Calculated properties

- NiV (P4/nmm), (101) surface, slab thickness = 10.3 Å: r2SCAN meta-GGA work function 4.69 eV
- RuPt4NiSi4 (Pm): HISS+SOC calculated band gap 0.00 eV
- CdSb2Se4 (C2/m): HSE06+D3(BJ) calculated widest gap near the Fermi level 0.863 eV, calculated gap between filled and empty levels 0.863 eV
- LiS₂Y (I4₁/amd): HSE06 hybrid DFT formation energy -2.06 eV per atom